DFT results

Task: estimate the rev-vdW-DF2 result for the reaction Mo(CO)6* + O* → Mo(CO)5* + CO2* on Mo(110) precovered with 9.1 O per nm² (1.75 nm² cell) (remark: the barrier may be too high, as the path starts above the reactants' lowest state; the saddle has no imaginary mode on a rigid slab).
Answer: r(Mo···C) of the scissile bond in the transition structure 2.40 Å, d_TS(C-O), forming bond 1.41 Å, net adsorbate charge at the transition state from Bader analysis -2.67 e and E_ZPE(TS) − E_ZPE(IS) 0.04 eV